Computed values

Q: What does DFT (r2SCAN) give for nickel at the palladium position (site 4 of 4) in YPd9In2 (space group P4/mmm) (substituted fraction x = 1/18)?
A: The cell parameter a is 4.030 angstrom, the lattice parameter c is 12.02 angstrom, the average of the 12 shortest interatomic distances from the doping site is 2.830 angstrom and the lattice volume change on a per-atom basis is -0.767 %.